Simulation summary

When SiMe3(NEt2) adsorbed on amorphous SiO2 with 2.1 OSiMe3 and 2.1 OH per nm² (coverage 0.69 per nm², intact) is calculated with r2SCAN+rVV10 (remark: not checked against measurements; one small patch, and a learned potential made the glass; the surface is metastable, as it has a lower form), the adsorption energy (negative if bound) is -0.66 eV.
We ran CCSD(T)-corrected RPA+rSE//r2SCAN+rVV10 on SiCl4 adsorbate on Si(111) with a complete Si–F termination layer (associative (non-dissociative) adsorption at 0.87 nm⁻²) (remark: not checked against measurements; an idealized termination) and found that its adsorption energy (negative if bound) is -0.25 eV.
When PH3 adsorbed on aminated monoclinic HfO2(001), with 3.8 bridging NH2 and 3.8 bridging OH per nm² (coverage 0.95 per nm², intact) is calculated with HSE06-D3//r2SCAN+rVV10 (remark: not checked against measurements; the surface is metastable, as it has a lower form), the adsorption energy (negative if bound) is -0.59 eV.